{"compound": "SiMe3(NHSiMe3) adsorbed on amorphous SiO2 with 4.1 F per nm²", "system": "coverage 0.69 per nm², intact", "method": "ωB97M-V//r²SCAN+rVV10", "remark": "not checked against measurements; one small patch, and a learned potential made the glass; the surface is metastable, as it has a lower form", "adsorption energy (negative if bound) [eV]": -0.82}